{"compound": "Ba2Ca2SbBiS (100) surface", "space_group": "I4mm", "system": "10.4 Å film", "method": "DFT-PBEsol", "ionization potential (IP) [eV]": 2.91}
{"compound": "RhPSe", "space_group": "P213", "system": "(001) surface, 11.6 Å film", "method": "DFT-HSE06", "ionization potential (IP) [eV]": 5.46}
{"compound": "Ag2InBS4", "space_group": "I-4", "system": "(100) surface, 11.1 Å film", "method": "DFT-HSE06", "ionization potential (IP) [eV]": 5.67}
{"compound": "HfZr3Se8", "space_group": "R-3m", "system": "atomically thin sheet, 3 layers", "method": "HISS+SOC", "ionization potential (IP) [eV]": 6.27}
{"compound": "Cs2RhF4Cl2 (100) surface", "space_group": "I4/mmm", "system": "3.5 Å film", "method": "PBEsol+SOC", "ionization potential (IP) [eV]": 5.83}
{"compound": "CdSnO2 (110) surface", "space_group": "P21/m", "system": "8.3 Å film", "method": "r2SCAN+D3(BJ)-ATM", "ionization potential (IP) [eV]": 4.94}
{"compound": "MoSSe", "space_group": "Pmmn", "system": "atomically thin sheet, 1 layer", "method": "r2SCAN+D3(BJ)-ATM", "ionization potential (IP) [eV]": 5.81}
{"compound": "SnGeSe2", "system": "atomically thin sheet", "method": "SG4", "ionization potential (IP) [eV]": 4.03}
{"compound": "MgZn3S4 (010) surface", "space_group": "Cm", "system": "5.8 Å film", "method": "SG4", "ionization potential (IP) [eV]": 6.06}
{"compound": "MgPSe3", "space_group": "R-3", "system": "atomically thin sheet, 3 layers", "method": "r2SCAN+rVV10", "ionization potential (IP) [eV]": 6.26}
{"compound": "SrNi2ZnF8 (100) surface", "space_group": "Cmmm", "system": "10.2 Å film", "method": "DFT-HSE06", "ionization potential (IP) [eV]": 9.04}
{"compound": "In2Ga2P3As", "space_group": "P3m1", "system": "(11-20) surface, 10.1 Å film", "method": "r2SCAN+D3(BJ)", "ionization potential (IP) [eV]": 5.33}